Computed values

Crystal, Symmetry, Method, Average volume per atom [Å3/atom]
ZrGe3O8, P2, SevenNet-l3i5 (machine-learned potential), 10
CuAlSTe, Cc, SevenNet-l3i5 (machine-learned potential), 23